- amorphous In-Ga oxide (In:Ga = 1:5), Ga atom (bonded to 4 O; 3.14 Å from the defect) at an O vacancy (charge +2; the missing O was bonded to 4 Ga; nearest metals Ga at 2.2 Å, Ga at 2.3 Å, Ga at 3.1 Å, Ga at 3.1 Å and Ga at 3.1 Å): DFT-r2SCAN (remark: not checked against measurements; a learned potential made the glass; includes a lasting rearrangement of the glass; without the cell's charged background, about 0.2 eV higher per unit of positive charge; with the core hole its sign may differ) Ga 1s binding energy shift in the initial-state approximation, relative to the Ga mean in the pristine film -0.04 eV, Ga 1s BE shift (initial state only, same atom, defective minus pristine) -0.47 eV
- a-GaZnO (Ga:Zn = 5:1), Ga atom (bonded to 4 O; 3.21 Å from the defect) at an O vacancy holding one H (charge -1; as H on metal; the missing O was bonded to 3 Ga; nearest metals Ga at 1.5 Å, Ga at 1.5 Å, Ga at 1.8 Å, Ga at 3.3 Å and Ga at 3.5 Å): DFT-r2SCAN (remark: not checked against measurements; a learned potential made the glass; metals trap two of the electrons; without the cell's charged background, about 0.2 eV higher per unit of positive charge; with the core hole its sign may differ) Ga 1s binding energy shift in the initial-state approximation, relative to the Ga mean in the pristine film -0.12 eV, Ga 1s BE shift (initial state only, same atom, defective minus pristine) -0.19 eV